- orthorhombic BaPtGaSnGe [Aem2, orthorhombic], 1 + 1 superlattice: r2SCAN ρ 8.388 g/cm³, average nearest-neighbor distance ⟨d$_{NN}$⟩ 2.730 Å, cell parameter a 6.666 Å, unit cell dimension b 6.636 Å, c lattice constant 10.62 Å, mean Sn–neighbor distance (4 nearest neighbors) 2.808 Å
- La2Co2Si3Ge3 [Pmm2], 1 + 1 superlattice: r2SCAN ρ 6.569 g/cm³, average nearest-neighbor distance ⟨d$_{NN}$⟩ 2.460 Å, cell parameter a 4.257 Å, unit cell dimension b 4.258 Å, c lattice constant 9.734 Å, average nearest-neighbor distance for silicon atoms 2.298 Å
- monoclinic LaCuHgAu intermetallic [C2/m, monoclinic], 2 + 2 superlattice: r2SCAN ρ 11.02 g/cm³, average nearest-neighbor distance ⟨d$_{NN}$⟩ 2.841 Å, cell parameter a 11.66 Å, unit cell dimension b 6.784 Å, c lattice constant 9.150 Å, cell angle beta (conventional cell) 90.66 degrees
- orthorhombic copper nickel oxide CuNiO$_2$ [Pmmm, orthorhombic], 1 + 1 superlattice: r2SCAN ρ 6.255 g/cm³, average nearest-neighbor distance ⟨d$_{NN}$⟩ 1.877 Å, cell parameter a 2.750 Å, unit cell dimension b 2.956 Å, c lattice constant 5.037 Å, mean Cu–neighbor distance (4 nearest neighbors) 1.954 Å
- W2B [Pbcn]: r2SCAN ρ 16.04 g/cm³, average nearest-neighbor distance ⟨d$_{NN}$⟩ 2.145 Å, cell parameter a 4.746 Å, unit cell dimension b 6.148 Å, c lattice constant 5.373 Å, mean B–neighbor distance (6 nearest neighbors) 2.161 Å [measured: W2B (I4/mcm): density 17.09 g/cm³]
- orthorhombic CoNiPt$_2$ intermetallic [Pmmm, orthorhombic], 3 + 3 superlattice: PBEsol ρ 16.38 g/cm³, average nearest-neighbor distance ⟨d$_{NN}$⟩ 2.609 Å, cell parameter a 2.666 Å, unit cell dimension b 3.619 Å, c lattice constant 16.01 Å, mean Ni–neighbor distance (12 nearest neighbors) 2.632 Å
- W4B3C3 [Amm2], 1 + 1 superlattice: r2SCAN (remark: doubtful: the cells may differ in a second way, such as a distortion that only some of them made, so their differences needn't come from the stated change) ρ 11.80 g/cm³, c lattice constant 26.06 Å, mean C–neighbor distance (2 nearest neighbors) 1.786 Å
- tetragonal Zr$_8$NiPtAl$_2$ intermetallic [P422, tetragonal]: r2SCAN ρ 7.106 g/cm³, average nearest-neighbor distance ⟨d$_{NN}$⟩ 2.756 Å, cell parameter a 6.736 Å, c lattice constant 5.344 Å, mean Al–neighbor distance (10 nearest neighbors) 2.872 Å
- TaNbZn4Tl2 [P4/mmm], 1 + 1 superlattice: r2SCAN ρ 11.47 g/cm³, average nearest-neighbor distance ⟨d$_{NN}$⟩ 2.877 Å, cell parameter a 4.122 Å, c lattice constant 8.046 Å, mean Nb–neighbor distance (12 nearest neighbors) 2.895 Å, mean Ta–neighbor distance (12 nearest neighbors) 2.888 Å
- monoclinic zirconium scandium copper silicide ZrScCu$_2$Si$_2$ [P2$_1$/m, monoclinic], 1 + 1 superlattice: r2SCAN ρ 5.702 g/cm³, average nearest-neighbor distance ⟨d$_{NN}$⟩ 2.508 Å, cell parameter a 6.521 Å, unit cell dimension b 3.959 Å, c lattice constant 7.206 Å, cell angle beta (conventional cell) 90.19 degrees
- orthorhombic Ta$_2$Nb$_2$Mn$_3$Fe intermetallic [Pmm2, orthorhombic], 4 + 4 superlattice: PBEsol ρ 11.52 g/cm³, average nearest-neighbor distance ⟨d$_{NN}$⟩ 2.611 Å, cell parameter a 3.028 Å, unit cell dimension b 4.280 Å, c lattice constant 17.08 Å, mean Nb–neighbor distance (8 nearest neighbors) 2.621 Å
- tetragonal CuBSeS [P$\bar{4}$, tetragonal], 2 + 2 superlattice: HSE06 ρ 4.963 g/cm³, average nearest-neighbor distance ⟨d$_{NN}$⟩ 2.079 Å, cell parameter a 5.180 Å, c lattice constant 9.245 Å, mean Se–neighbor distance (2 nearest neighbors) 2.070 Å, mean S–neighbor distance (2 nearest neighbors) 1.945 Å
- tetragonal SrAlBi$_2$ intermetallic [P4/mmm, tetragonal]: r2SCAN ρ 7.471 g/cm³, average nearest-neighbor distance ⟨d$_{NN}$⟩ 3.451 Å, cell parameter a 4.973 Å, c lattice constant 4.787 Å, mean Al–neighbor distance (12 nearest neighbors) 3.473 Å
- orthorhombic Ge$_2$SnPbC$_2$ [Pmm2, orthorhombic], 2 + 2 superlattice: PBEsol (remark: doubtful: the cells may differ in a second way, such as a distortion that only some of them made, so their differences needn't come from the stated change) ρ 7.032 g/cm³, average nearest-neighbor distance ⟨d$_{NN}$⟩ 2.084 Å, cell parameter a 3.391 Å, unit cell dimension b 3.416 Å, c lattice constant 20.19 Å, mean Sn–neighbor distance (2 nearest neighbors) 2.159 Å
- rhombohedral Al$_2$PBi [R$\bar{3}$m, rhombohedral]: r2SCAN ρ 5.890 g/cm³, average nearest-neighbor distance ⟨d$_{NN}$⟩ 2.657 Å, cell parameter a 3.734 Å, c lattice constant 20.58 Å, mean Bi–neighbor distance (6 nearest neighbors) 2.997 Å
- La2ScGaC [P4/mmm]: PBEsol ρ 5.638 g/cm³, average nearest-neighbor distance ⟨d$_{NN}$⟩ 2.607 Å, cell parameter a 5.173 Å, c lattice constant 4.452 Å, mean La–neighbor distance (2 nearest neighbors) 2.587 Å